Calculated properties

Y8SnGe5 in I-4 | DFT-r2SCAN | unscreened plasma frequency: 0.65 eV | vF,rms: 2.68 ×10⁵ m/s | figure of merit ρ0λ: 440 ×10⁻¹⁶ Ω m² | lowest free-carrier plasma energy: 0.63 eV | maximum plasma energy ħω_p: 0.69 eV | figure of merit ρλ along the optimal transport axis: 402 ×10⁻¹⁶ Ω m²
Sc5HfPd6 in Immm | DFT-r2SCAN | unscreened plasma frequency: 5.75 eV | vF,rms: 5.93 ×10⁵ m/s | figure of merit ρ0λ: 9.28 ×10⁻¹⁶ Ω m² | lowest free-carrier plasma energy: 5.40 eV | maximum plasma energy ħω_p: 5.98 eV | figure of merit ρλ along the optimal transport axis: 8.60 ×10⁻¹⁶ Ω m²
NiMnNp2S5 in Cmc2_1 | DFT-r2SCAN | unscreened plasma frequency: 0.51 eV | vF,rms: 0.79 ×10⁵ m/s | figure of merit ρ0λ: 166 ×10⁻¹⁶ Ω m² | lowest free-carrier plasma energy: 0.43 eV | maximum plasma energy ħω_p: 0.62 eV | figure of merit ρλ along the optimal transport axis: 113 ×10⁻¹⁶ Ω m²
Cs3PaPu2Te6 in C2/m | r²SCAN+rVV10 | unscreened plasma frequency: 0.26 eV | vF,rms: 0.28 ×10⁵ m/s | figure of merit ρ0λ: 230 ×10⁻¹⁶ Ω m² | lowest free-carrier plasma energy: 0.08 eV | maximum plasma energy ħω_p: 0.35 eV | figure of merit ρλ along the optimal transport axis: 143 ×10⁻¹⁶ Ω m²
CoInSb in F-43m | DFT-r2SCAN | unscreened plasma frequency: 3.59 eV | vF,rms: 4.10 ×10⁵ m/s | figure of merit ρ0λ: 16.4 ×10⁻¹⁶ Ω m²
Zr3NiRu2Ga3 in P-62m | DFT-r2SCAN | unscreened plasma frequency: 3.34 eV | vF,rms: 3.33 ×10⁵ m/s | figure of merit ρ0λ: 16.0 ×10⁻¹⁶ Ω m² | lowest free-carrier plasma energy: 2.21 eV | maximum plasma energy ħω_p: 4.87 eV | figure of merit ρλ along the optimal transport axis: 7.65 ×10⁻¹⁶ Ω m²
Rb2AgPdF6 in Fm-3m | DFT-r2SCAN | unscreened plasma frequency: 1.94 eV | vF,rms: 4.28 ×10⁵ m/s | figure of merit ρ0λ: 59.0 ×10⁻¹⁶ Ω m² | transport spin polarization: 100 %
EuMgCd in P-62m | DFT-r2SCAN | unscreened plasma frequency: 3.13 eV | vF,rms: 3.47 ×10⁵ m/s | figure of merit ρ0λ: 19.8 ×10⁻¹⁶ Ω m² | lowest free-carrier plasma energy: 2.71 eV | maximum plasma energy ħω_p: 3.84 eV | figure of merit ρλ along the optimal transport axis: 13.4 ×10⁻¹⁶ Ω m²